Mg2RuGa (space group P63/mmc), (10-10) surface, 14.9 Å film; optB88-vdW (remark: doubtful: it includes the strain energy of another functional's geometry); surface energy per unit area: 1.57 J m-2
CrRh5 (space group P-62m), (10-10) surface, 4.0 Å film; LDA+SOC (remark: doubtful: it includes the strain energy of another functional's geometry); surface energy per unit area: 3.24 J m-2
Sr2PdAl (space group R3m), (11-20) surface, 13.1 Å film; PBEsol; surface energy per unit area: 0.69 J m-2
AgCu₃ (space group P4/nmm, no. 129), (100) facet, 6.8 Å film; SG4 (remark: doubtful: it includes the strain energy of another functional's geometry); surface energy per unit area: 1.62 J m-2
KHS (space group R3m), (11-20) surface, 4.9 Å film; LDA (remark: doubtful: it includes the strain energy of another functional's geometry); surface energy per unit area: 0.27 J m-2
Pd₂AuZn (space group Fm3̄m, no. 225), (110) facet, 6.6 Å film; HSE06 (remark: doubtful: it includes the strain energy of another functional's geometry); surface energy per unit area: 1.15 J m-2
SrCaRhGa (space group R3m), (11-20) surface, 4.3 Å film; HSE06 (remark: doubtful: it includes the strain energy of another functional's geometry); surface energy per unit area: 0.60 J m-2
Zr6C5O (space group C2/m), (010) surface, 14.8 Å film; HSE06 (remark: doubtful: it includes the strain energy of another functional's geometry); surface energy per unit area: 4.07 J m-2
EuIrSn₂ (space group Cmcm, no. 63), (001) facet, 15.0 Å film; PET-OMat-S (machine-learned potential); surface energy per unit area: 0.87 J m-2
CoPt₂O₆ (space group P3̄1m, no. 162), (112̄0) facet, 10.2 Å film; PET-OMat-S (machine-learned potential); surface energy per unit area: 1.34 J m-2
YGaSe₂ (space group R3̄m, no. 166), (112̄0) facet, 8.1 Å film; BEEF-vdW (remark: doubtful: it includes the strain energy of another functional's geometry); surface energy per unit area: 0.60 J m-2
La₂PdNiSb₂ (space group P6̄m2, no. 187), (112̄0) facet, 6.7 Å film; r2SCAN; surface energy per unit area: 1.13 J m-2
MgTi₂Mo (space group P4/mmm, no. 123), (110) facet, 11.4 Å film; WC (remark: doubtful: it includes the strain energy of another functional's geometry); surface energy per unit area: 2.00 J m-2
Ta₂Co₂Al (space group P4/mbm, no. 127), (100) facet, 6.8 Å film; SevenNet-0 (machine-learned potential); surface energy per unit area: 2.15 J m-2
Sc5ZrN6 (space group C2/m), (010) surface, 14.3 Å film; rMS-RPBEl (remark: doubtful: it includes the strain energy of another functional's geometry); surface energy per unit area: 2.66 J m-2
Na2Li2SrP2 (space group R-3m), (11-20) surface, 4.4 Å film; SCAN+rVV10 (remark: doubtful: it includes the strain energy of another functional's geometry); surface energy per unit area: 0.67 J m-2